Computed values

LAK on r2SCAN geometries gives a Zn atom (bonded to 5 O; to 4 O without the defect; 2.82 Å from the defect) at interstitial H (charge +1; as a hydroxyl; nearest metals Ga at 2.5 Å, Zn at 2.7 Å, Zn at 2.7 Å, In at 2.8 Å and Zn at 2.8 Å) in a-InGaZnO4 model prepared by cooling at 3 K/ps (remark: such values missed their lab check; a learned potential made the glass) a ⁶⁷Zn NMR quadrupolar coupling parameter C_Q of 33.6 MHz.